Mg2AuAl3 (space group No. 194)
functional: PBEsol
net magnetization: 0.00 μB per atom

KSnSb (space group No. 160)
functional: HSE06
calculated E_g (direct): 0.84 eV

RuOsSi2 (space group P21)
functional: r²SCAN
theoretical density: 10.90 g/cm3
E_hull (compound itself excluded from the hull): -7 meV per atom
atomization energy per atom: 6.46 eV per atom

LuHfAu4 (space group No. 123)
functional: r²SCAN
E_hull (compound itself excluded from the hull): 9 meV per atom
density of states at the Fermi level: 0.22 per eV per atom